According to TASK, NbRu₅CoAl₅ (I-4m2) (at 12 GPa) has an electronic density of states near the Fermi level (within about 0.4 eV) of 0.460 states/eV per atom.
According to HSE03, Sr2LiAgIn4Sn2 (Amm2) has a volume per atom of 27.2 A^3/atom.
According to PBEsol, RbCdBiBr6 (P312) (on the lattice of CsCdBiBr6) has a Voigt–Reuss–Hill shear modulus of 3.75 GPa, a modulus of elasticity (Hill average) of 9.84 GPa, a C11 of 19.13 GPa, a C12 of 9.05 GPa and a C13 of 5.24 GPa.
At the rVV10 level, RhSi₄O₁₀ (P4/ncc) (remark: doubtful) shows a me* of 3.91 m_0.
According to PET-OMat-S (machine-learned potential), Fe₄MnPdPt₄Ni₂ (P4mm) has a C44 of 97.37 GPa, a Poisson's ratio (Voigt–Reuss–Hill average) of 0.313, a vL (polycrystal) of 4.597 km/s, a polycrystalline shear wave velocity of 2.399 km/s and a θD from elastic constants of 335.2 K.
According to r²SCAN, Pb₂Sn₂S₃Te (Cm) (remark: doubtful) has a direction-averaged hole mass mh (harmonic mean) of 0.140 m_0.
According to PET-OMat-S (machine-learned potential), LaOs₂Zn₂C (P4/mmm) has a C44 of 74.38 GPa, a Poisson's ratio (Voigt–Reuss–Hill average) of 0.260, a vL (polycrystal) of 4.975 km/s, a polycrystalline shear wave velocity of 2.832 km/s and a θD from elastic constants of 370.1 K.
According to HSE06@PBE, In2O3 (Pbcn) (+3.6% shear strain between [001] and [010]) has a computed direct band gap of 2.388 eV. Experimentally, unstrained In2O3 (cubic, Ia-3) has a band gap of 2.8 eV.
According to r²SCAN, BaMgCu₂P₂ (P-3m1) (biaxially strained by +3% in the (10-10) plane) has an electronic density of states near the Fermi level (within about 0.2 eV) of 0.109 states/eV per atom, an energy relative to the unstrained structure of 13.29 meV atom⁻¹ and a mean in-plane stress σ∥ (positive = tensile) of 3.711 GPa.
At the mBEEF level, Al3BN3P (Cm) shows a computed direct band gap of 0.439 eV.
At the PBEsol+SOC level, MnNi2Al5 (I4/mmm) shows a net spin moment of 0.29 μB per atom.
According to vdW-DF2, SrCu₃Si₄O₁₂ (Im-3) has a volume per atom of 9.3 A^3/atom.
At the PBEsol level, IrIn2BiO8 (Cmmm) (-1.6% biaxial strain in the (001) plane) shows a volume per atom of 12.5 A^3/atom.
According to HSE06, Ag₄CdHgSn₂S₄Se₄ (P1) (at 3 GPa) has a computed energy gap of 0.95 eV.
At the r²SCAN level, C₄H₁₄Br₂CoN₂O₆ (P2₁/c) (lattice fixed to that of C₄H₁₄Cl₂CoN₂O₆) shows a computed energy gap of 1.74 eV.
According to LDA, CTe2 (Pbcn) (remark: without LO-TO splitting) has a highest optical phonon frequency at Γ of 1098 cm-1.
At the HSE06+D3(BJ) level, HfPt2Se6 (C2/m) (on the lattice of TiPt2Se6) shows a computed direct band gap of 1.016 eV.
At the LDA level, a sheet of Sc₂Sb₂STe₅ (remark: doubtful) shows an electron affinity (EA) of 4.39 eV.
According to LDA, SiGe5N8 (Pm) (+1.8% shear strain between [001] and [010]) (remark: doubtful) has a direction-averaged hole mass mh (harmonic mean) of 6.264 m_0.
At the r²SCAN level, HfGe2SiO8 (Immm) (remark: doubtful) shows a computed direct band gap of 3.147 eV.
According to PBEsol, Nb₃Pt₂ (P6₃/mmc) has a volume per atom of 18.9 A^3/atom.
According to PBEsol, HfMnAu₆ (C2/m) has a volume per atom of 17.0 A^3/atom.
At the HSE06 level, double perovskite NaLa₂TaO₆ (biaxially strained by +1.6% in the (100) plane) shows a computed energy gap of 5.58 eV.
At the M06-HF level, CsAlTe2 (Immm) (at 8 GPa) shows a computed energy gap of 6.51 eV.